Calculated properties

- titanium diantimonide (space group I4/mcm), (001) in-plane biaxial strain of +1%: vdW-DF2 theoretical electronic band gap 0.00 eV
- zinc-blende CdSe (space group F-43m), at 3 GPa: PBE theoretical electronic band gap 0.61 eV; vs experimental value: CdSe (sphalerite, F-43m) at ambient pressure: band gap 1.7 eV (300 K, direct)